When β-wolfram (under biaxial strain of -1.2% in the (110) plane) is calculated with EAM (force field), the lowest zone-center optical phonon frequency (negative if imaginary) is 77.75 1/cm.
We ran OFR2 on CdAu$_{5}$Al [P4/mmm] and found that its average DOS within approximately ±0.2 eV of the Fermi level is 0.293 states/eV per atom.
When Be$_{6}$ZnS$_{2}$Se$_{5}$ [R3m] is calculated with HSE06 hybrid DFT, the calculated smallest direct gap is 3.764 eV and the directional harmonic mean hole mass ⟨1/m$_{h}$*⟩⁻¹ is 0.468 m₀.
We ran DFT (PBEsol) on Zn$_{2}$PBr [I$\bar{4}$2d] and found that its bulk modulus B$_{0}$ is 48 GPa.
When cadmium monosulfide [P4$_{2}$/mnm] (uniaxial strain ∥ [110]: -3.6%) is calculated with GW (G₀W₀@HSE06), the calculated band gap E$_{g}$ is 2.49 eV. Measurements on unstrained CdS (wurtzite, zincblende) find a band gap of 2.42 eV (300 K, direct).
When Ca4OS3 [Pmn21] is calculated with DD-RSH-CAM, the calculated smallest direct gap is 4.920 eV.
We ran r2SCAN meta-GGA on Ba$_{6}$MgZnS$_{8}$ [R32] (remark: without LO-TO splitting) and found that its highest Γ-point phonon frequency is 444 1/cm.
When GaSi$_{2}$Ge [R3m] is calculated with HSE06 hybrid DFT, the calculated band gap E$_{g}$ is 0.00 eV.